Computed values

Within DFT-PBEsol, the (010) surface of Sr2Ni2Sn2N (C2/m) (4.2 Å film) is found to have a density of states within about 0.2 eV of the Fermi level of 0.687 states/eV per atom. Within DFT (LDA), a neutral Ti-site vacancy (V$_\text{Ti}$) in tetragonal Cs$_{2}$TiBr$_{5}$I (I4mm) (36-atom cell, from the pure elements) (remark: doubtful: it includes the strain energy of another functional's geometry) is found to have a formation energy of 5.81 eV. A (11$\bar{2}$0) slab of rhombohedral Cd$_{3}$ZnS$_{4}$ (R3m) (4.0 Å film) was studied in DFT-HSE06, where its electron affinity equals 3.43 eV. trigonal BaHfAs$_{2}$O$_{8}$ (P$\bar{3}$) was studied in TPSS (remark: doubtful: it includes the strain energy of another functional's geometry), where its formation energy equals -2.21 eV per atom. A (001) slab of monoclinic PbAl$_{2}$TiO$_{6}$ (C2/c) (5.5 Å film) was studied in MACE-MPA-0 (machine-learned potential), where its surface energy equals 0.59 J/m². The (11-20) surface of Ru2PtAg (R3m) (5.4 Å film) was studied in DFT-PBEsol, where its surface energy equals 2.46 J/m². Within DFT-r2SCAN, monoclinic GaSi$_{3}$C$_{3}$N (Pm) is found to have a lattice constant a of 5.072 Å, a lattice constant b of 3.092 Å and a lattice constant c of 5.364 Å. Within HISS, a (001) slab of tetragonal NbMn$_{4}$P$_{2}$ (P4$_{2}$/mnm) (9.0 Å film) is found to have a computed band gap of 0.00 eV. Within DFT-HSE06, CsMgP (P4/nmm) is found to have a computed band gap of 2.14 eV. monoclinic Zn$_{3}$Hg$_{2}$Se$_{2}$Te$_{3}$ (Cm) was studied in DFT-HSE06, where its mean distance from Zn to its 4 nearest neighbours equals 2.614 Å. A (10$\bar{1}$0) slab of hexagonal UAu$_{2}$ (P6/mmm) (4.1 Å film) was studied in GAM (remark: not the ground state), where its density of states within about 0.2 eV of the Fermi level equals 1.590 states/eV per atom, its spin polarisation near the Fermi level equals 85.22 % and its largest spin moment on one atom equals 3.518 μB. Within r²SCAN+D3(BJ)-ATM, a neutral In vacancy in InPO4 (I41/amd) (36-atom cell) is found to have a net spin moment of the cell of 3 μB and a largest spin moment on one atom of 0.396 μB. Br substituting for O (2-fold site) in palmierite-type Ba3Nb2O8 (R-3m) (1 in 16) was studied in DFT-PBEsol, where its net spin moment of the cell equals 1 μB and its largest spin moment on one atom equals 0.355 μB. Within vdW-DF-C09, a nanosheet of rhombohedral Hf$_{2}$TaSe$_{6}$ (R$\bar{3}$) (3 layers) is found to have a density of states within about 0.2 eV of the Fermi level of 0.428 states/eV per atom. The (010) surface of MnOF2 (P21/c) (4.9 Å film) was studied in DFT-r2SCAN, where its mean distance to the nearest neighbour equals 1.748 Å, its distance between the film's outermost nuclei equals 3.884 Å and its shortest distance between two atoms equals 1.312 Å. Within DFT-HSE06, a (110) slab of cubic BaCd (Pm$\bar{3}$m) (11.7 Å film) (remark: doubtful: it includes the strain energy of another functional's geometry) is found to have a surface energy of 0.41 J/m².